tetragonal K$_{5}$PdAgO$_{2}$ [P4/mmm]; DFT (PBEsol); lowest zone-centre optic mode frequency (negative when imaginary) 43.99 1/cm
hexagonal TaNbC$_{2}$ [P-6m2]; r2SCAN meta-GGA; ΔE$_{f}$ -0.60 eV per atom
alpha-PbO2-type magnesium hydride, ε_[010] = +0.8%, uniaxial; HSE06 hybrid DFT; maximum first-shell bond length around hydrogen 1.995 Å; mean transverse normal strain -0.176 %
hexagonal YNi$_{2}$Ga [P6$_{3}$/mmc], ε$_{biax}$ = -4.5% in the (0001) plane; TPSS; mean density of states in a window of roughly ±0.2 eV centred on E$_{F}$ 0.623 states/eV per atom